Calculated properties

1. tetragonal TiVNi [I4mm, tetragonal]: DFT-LDA mean atomic volume 12.6 Å³/atom